DFT results

According to r2SCAN+rVV10 with HSE06 band edges, an AlGaAs2(112) [zincblende (110)]/LaRhO3(100) junction, fit 3 has a valence-band edge of AlGaAs2 above that of LaRhO3 of 1.02 eV and a conduction-band edge of AlGaAs2 above that of LaRhO3 of 0.625 eV.
At the r2SCAN+rVV10 with HSE06 band edges level, a Ba3As2O8(0001)/CuInSe2(103) junction, fit 3 shows a valence-band edge of Ba3As2O8 above that of CuInSe2 of -2.49 eV and a conduction-band edge of Ba3As2O8 above that of CuInSe2 of 3.03 eV.
According to r2SCAN+rVV10 with HSE06 band edges, Immm Sr2PdO3(001) on Pnma MoO3(100) has a valence-band edge of Sr2PdO3 above that of MoO3 of 1.87 eV and a conduction-band edge of Sr2PdO3 above that of MoO3 of 0.698 eV.
At the r2SCAN+rVV10 with HSE06 band edges level, P63/m Ba4Ta2O9(10-10) on Pnma LaLuO3(100), fit 2 shows a valence-band edge of Ba4Ta2O9 above that of LaLuO3 of 1.10 eV and a conduction-band edge of Ba4Ta2O9 above that of LaLuO3 of 0.149 eV.
According to r2SCAN+rVV10 with HSE06 band edges, Fm-3m RbI(110) on Cmc21 Ge2ON2(110) has a valence-band edge of RbI above that of Ge2ON2 of 0.868 eV and a conduction-band edge of RbI above that of Ge2ON2 of 1.01 eV.
At the r2SCAN+rVV10 with HSE06 band edges level, Fm-3m SrSe(100) on I-42m Cu2ZnSiTe4(001) shows a valence-band edge of SrSe above that of Cu2ZnSiTe4 of -1.03 eV and a conduction-band edge of SrSe above that of Cu2ZnSiTe4 of 1.04 eV.
At the r2SCAN+rVV10 with HSE06 band edges level, P-3m1 SrMg2As2(10-11) on P4/nmm SrHBr(001) shows a valence-band edge of SrMg2As2 above that of SrHBr of 3.33 eV and a conduction-band edge of SrMg2As2 above that of SrHBr of 0.415 eV.
According to r2SCAN+rVV10 with HSE06 band edges, a BaO2H2(10-1)/CaI2(0001) junction has a valence-band edge of BaO2H2 above that of CaI2 of -0.959 eV and a conduction-band edge of BaO2H2 above that of CaI2 of 1.24 eV.
According to r2SCAN+rVV10 with HSE06 band edges, P63/mmc MoS2(0001) on Fd-3m Ge(100), fit 2 has a valence-band edge of MoS2 above that of Ge of -0.986 eV and a conduction-band edge of MoS2 above that of Ge of -0.211 eV.
According to r2SCAN+rVV10 with HSE06 band edges, a LaRhO3(110)/SnO2(101) junction, fit 2 has a valence-band edge of LaRhO3 above that of SnO2 of 1.69 eV and a conduction-band edge of LaRhO3 above that of SnO2 of 0.983 eV.
At the r2SCAN+rVV10 with HSE06 band edges level, Pmc21 AlInN2(100) [wurtzite (11-20)] on F-43m CdS(110) shows a valence-band edge of AlInN2 above that of CdS of -0.420 eV and a conduction-band edge of AlInN2 above that of CdS of -0.0155 eV.
According to r2SCAN+rVV10 with HSE06 band edges, a CaTe(100)/ZnAl2S4(100) junction has a valence-band edge of CaTe above that of ZnAl2S4 of 2.34 eV and a conduction-band edge of CaTe above that of ZnAl2S4 of 0.950 eV.
According to r2SCAN+rVV10 with HSE06 band edges, a Ca3WO6(010)/BiAlO3(11-20) junction has a valence-band edge of Ca3WO6 above that of BiAlO3 of -0.824 eV and a conduction-band edge of Ca3WO6 above that of BiAlO3 of 0.116 eV.
According to r2SCAN+rVV10 with HSE06 band edges, a BaNiO3(10-10)/MgTe(10-10) junction has a valence-band edge of BaNiO3 above that of MgTe of -2.34 eV and a conduction-band edge of BaNiO3 above that of MgTe of -2.26 eV.
According to r2SCAN+rVV10 with HSE06 band edges, a Bi2O3(10-1)/CaGeN2(001) junction has a valence-band edge of Bi2O3 above that of CaGeN2 of -0.934 eV and a conduction-band edge of Bi2O3 above that of CaGeN2 of -1.88 eV.
According to r2SCAN+rVV10 with HSE06 band edges, a cubic CdS(110)/TiNiSn(110) junction has a valence-band edge of CdS above that of TiNiSn of -1.51 eV and a conduction-band edge of CdS above that of TiNiSn of 0.00337 eV.